DFT results

Q: What does r2SCAN give for La₁₁LuY₁₂O₂₄(O₂)₁₂ (Cm, #8)?
A: The modulus of rigidity (G) is 57 GPa and the modulus of elasticity is 151 GPa.